At the transition-state theory on rev-vdW-DF2//r2SCAN+rVV10 level, the reaction O-SiCl3* + H2O → O-SiCl2(OH)* + HCl (co-reactant's ligand exchange; following O-H* + SiCl4 → O-SiCl3* + HCl; the grafted Si is bonded to one O of the surface) on α-cristobalite SiO<sub>2</sub>(101) surface with a single-silanol density of 4.9 nm⁻² (cell cross-section 1.63 nm² parallel to the surface) (remark: r2SCAN+rVV10 missed its lab check on barriers; a higher saddle may lie on the way) shows a common logarithm of the barrier-crossing frequency per free site, in s⁻¹, from the gas at 1 Torr and 100 °C of 0.1, a common logarithm of the barrier-crossing frequency per free site, in s⁻¹, from the gas at 1 Torr and 200 °C of 0.1, a common logarithm of the barrier-crossing frequency per free site, in s⁻¹, from the gas at 1 Torr and 300 °C of 0.1, a common logarithm of the barrier-crossing frequency per free site, in s⁻¹, from the gas at 1 Torr and 400 °C of 0.2, a lg(k/s⁻¹), adsorbed state → TS, at 100 °C of 2.5 and a lg(k/s⁻¹), adsorbed state → TS, at 200 °C of 4.2.